Calculated properties

At the r²SCAN+rVV10 level, SF6(ads) on clean W(110) (coverage 0.88 × 10¹⁴ cm⁻², molecular state) (remark: this method missed its lab check; at best metastable, as a reacted form is lower in r2SCAN+rVV10) shows a ΔE_ads (negative means binding) of -0.28 eV. According to RPBE-D3//r²SCAN+rVV10, adsorbed CH4 on a hydroxylated monoclinic HfO2(-111) slab with 2.3 terminal OH, 2.3 bridging OH and 2.3 H2O per square nanometre (coverage 0.76 × 10¹⁴ cm⁻², molecular state) (remark: not checked against measurements) has a ΔE_ads (negative means binding) of -0.21 eV. According to r²SCAN+rVV10//rev-vdW-DF2, SiBr3CH3 adsorbed on tetragonal MoSi2(110) with mixed Mo/Si termination (remark: the same calculation in rev-vdW-DF2 missed its lab check) has a binding energy to the surface (negative if bound) of -2.18 eV and a formation energy referenced to gas-phase CH4, SiH4, HBr and H2 of -4.53 eV. According to HSE06-D3//r²SCAN+rVV10, adsorbed O2 on hydroxylated anatase-TiO2(001), 4.7 terminal OH/nm² (coverage 0.78 × 10¹⁴ cm⁻², molecular state) (remark: not checked against measurements; the real surface's reconstruction is left out) has a ΔE_ads (negative means binding) of -0.13 eV.